We ran AM05 on Rb2MnSe2 (Ibam) (+1.2% biaxial strain in the (100) plane) and found that its largest local spin magnetic moment μ_spin is 4.405 Bohr magnetons.
When orthorhombic Zr₂NTe (Pmm2) ((100) in-plane biaxial strain of -3%) is calculated with PBE, the density of states within about 0.2 eV of the Fermi energy is 0.557 states/eV per atom, the strain energy is 30.62 meV/atom and the mean in-plane stress (negative in compression) is -9.216 GPa.
When trigonal ZrMo₂ReS₈ (P3m1) ((0001) in-plane biaxial strain of +2.4%) is calculated with GFN1-xTB (tight binding) (remark: doubtful: it relaxed to a cell whose proportions differ from the given one's by over 8%), the volume is 19.2 Å^3/atom.
We ran r²SCAN on trigonal TaNb₂TiCo₈ (P3m1) (remark: doubtful) and found that its net magnetization is 0.94 μB per atom.